Computed values

Y₃Sc₄Rh₄ (space group Immm, orthorhombic)
functional: r2SCAN meta-GGA
ε″ (interband, 0.5 eV): 59
ε″ (interband, 0.75 eV): 40
ε″ (interband, 1 eV): 34
ε″ (interband, 1.25 eV): 30
ε″ (interband, 1.5 eV): 23
ε″ (interband, 2 eV): 15

C₄H₈ClN (space group P2₁/c, monoclinic)
functional: r2SCAN+rVV10
electric field gradient (EFG) Vzz at nitrogen nuclei: 2.43 ×10²¹ V/m²
asymmetry parameter of the electric field gradient at N: 0.04
N quadrupolar coupling constant CQ (absolute value): 1.20 MHz
N NQR frequency ν_NQR (highest line): 0.911 MHz
electric field gradient (EFG) Vzz at chlorine nuclei: -2.31 ×10²¹ V/m²
asymmetry parameter of the electric field gradient at Cl: 0.80

Na₂SbO(OH)₅ (space group P1̄, triclinic)
functional: r2SCAN meta-GGA
cell volume per atom: 9.4 Å³ per atom

LaRuH₅ (space group P2₁/m, monoclinic)
functional: r2SCAN meta-GGA
wavelength of the dip in R(λ): 610 nm
R at the reflectance dip: 25 %

CaAg₂SiSe₄ (space group I222, orthorhombic)
functional: r2SCAN+rVV10
elastic tensor component C11: 95.4 GPa
elastic tensor component C12: 34.4 GPa
elastic tensor component C13: 47.7 GPa
elastic tensor component C22: 61.9 GPa
elastic tensor component C23: 31.0 GPa
elastic tensor component C33: 46.0 GPa

Hf₂GaSb₃ (space group P4̄m2, tetragonal)
functional: r2SCAN meta-GGA
antimony 5s band centre (filled states only, Fermi level at zero): -9.47 eV
5p-projected electron count per Sb site in the occupied bands: 3.4
antimony 5p band centre (filled states only, Fermi level at zero): -3.02 eV

Hf₃Rh₂Zn₃ (space group P6̄2m, hexagonal)
functional: r2SCAN meta-GGA
electric field gradient (EFG) Vzz at hafnium nuclei: 22.6 ×10²¹ V/m²
asymmetry parameter of the electric field gradient at Hf: 0.38
Hf quadrupolar coupling constant CQ (absolute value): 1839 MHz
Hf NQR frequency ν_NQR (highest line): 388 MHz
electric field gradient (EFG) Vzz at rhodium nuclei: 9.73 ×10²¹ V/m²
asymmetry parameter of the electric field gradient at Rh: 0.00

Ba2Mg6In (space group C2/m)
functional: r2SCAN meta-GGA
E_f: -0.13 eV/atom

Mg5NiO6 (space group C2/m)
functional: r2SCAN+U
magnetic moment per atom: 0.00 Bohr magnetons per atom

ordered TiZnGa₀.₅Al₀.₅ (space group P6̄m2, hexagonal)
functional: r2SCAN meta-GGA
Bader partial charge averaged over Ti sites: 1.11 e
Bader partial charge averaged over Zn sites: -1.07 e
Bader partial charge averaged over Ga sites: -0.65 e
Bader partial charge averaged over Al sites: 0.58 e

FeNi3 (space group P4/mmm)
functional: r2SCAN meta-GGA
width of the hyperbolic region: 0.00 eV
avg. Im ε_inter for λ from 800 to 2500 nm: 32

CaBi3O4Br3 (space group I4mm)
functional: r2SCAN + spin-orbit coupling
SOC-induced valence-band spin splitting: 73 meV
spin splitting of the conduction band: 0.00 meV
k-linear conduction-band spin-splitting coefficient: 0.18 eV Å